{"formula": "α-cristobalite SiO2(101) surface with 4.9 single silanol groups per nm²", "case": "band of the Si-O stretch of OH bonded to In and Si (one mode per cell) at the reacting site after the step O-SiMe3* + InMe3 → O-InMe2* + SiMe4 (earlier: SiMe3(NMe2) binds at O-H and loses NMe2 as HNMe2), slab model with a cell area of 1.6 nm²", "xc": "rev-vdW-DF2", "remark": "such values missed their lab check in r2SCAN+rVV10; the product may have lower forms", "harmonic frequency ω [cm⁻¹]": 831}